Within r²SCAN+U, YUCl6 (R-3) is found to have a ΔE to next VB (same spin) of 0.00 eV and an energy offset to the valence-band maximum of the other spin channel of 2.96 eV.
Within DFT (r2SCAN), PbCrIO<sub>6</sub> (P312) is found to have a ΔE to next VB (same spin) of 0.04 eV.